At the GGA-PBE level, the lutetium gallium aluminum oxide LuGaAl2O6 (R3) shows a static ε_r of 15.1.
According to GGA-PBEsol, the lithium barium phosphide LiBaP (P-62m) (+2.4% (0001) biaxial strain) has a calculated minimum direct energy gap of 0.653 eV.
At the r²SCAN level, ilmenite-type NiMnO3 (uniaxial strain ∥ [1-100]: +1.5%) (remark: not the ground state) shows a highest spin magnetic moment among all atomic sites of 3.032 Bohr magnetons. Experiment gives unstrained NiMnO3 (R-3) an ordered moment of 2.2 μB (for Mn, neutron diffraction).
According to MACE-MPA-0 (machine-learned potential), the sodium yttrium silver bromide Na2YAgBr6 (Fm-3m) has an average volume per atom of 35.7 A^3/atom.